{"compound": "orthorhombic LiCs2I3", "space_group": "No. 63", "method": "r2SCAN+rVV10", "theoretical band gap [eV]": 4.49}
{"compound": "orthorhombic GaTlO2", "space_group": "No. 64", "method": "r2SCAN", "theoretical band gap [eV]": 2.65}
{"compound": "orthorhombic CuAc2KSe4", "space_group": "No. 63", "method": "r2SCAN+rVV10", "theoretical band gap [eV]": 1.35}
{"compound": "monoclinic CsSbBr6", "space_group": "No. 15", "method": "HSE06", "theoretical band gap [eV]": 2.05}
{"compound": "monoclinic B9O13Cl", "space_group": "No. 5", "method": "r2SCAN+rVV10", "theoretical band gap [eV]": 5.89}
{"compound": "tetragonal MnCuK2F6", "space_group": "No. 139", "method": "HSE06", "theoretical band gap [eV]": 1.30}
{"compound": "tetragonal CdRbCs2I5", "space_group": "No. 140", "method": "HSE06", "theoretical band gap [eV]": 3.78}
{"compound": "monoclinic NaHF5B", "space_group": "No. 7", "method": "r2SCAN", "theoretical band gap [eV]": 8.71}
{"compound": "orthorhombic CdBiRbTe3", "space_group": "No. 63", "method": "HSE06", "theoretical band gap [eV]": 1.27}
{"compound": "SrPo", "space_group": "Fm-3m", "method": "HSE06", "theoretical band gap [eV]": 2.21}
{"compound": "tetragonal TiCu2Na2S4", "space_group": "No. 132", "method": "HSE06", "theoretical band gap [eV]": 2.33}
{"compound": "tetragonal Pt5ZrHf2Sc2", "space_group": "No. 123", "method": "r2SCAN", "theoretical band gap [eV]": 0.00}
{"compound": "trigonal potassium germanium fluoride", "method": "HSE06", "theoretical band gap [eV]": 8.74}
{"compound": "CrOF", "space_group": "P42/mmc", "method": "HSE06", "theoretical band gap [eV]": 4.17}
{"compound": "hexagonal CuSr", "space_group": "No. 191", "method": "r2SCAN", "theoretical band gap [eV]": 0.00}
{"compound": "HeSiO2", "space_group": "Ima2", "method": "an optimally tuned hybrid", "theoretical band gap [eV]": 11.62}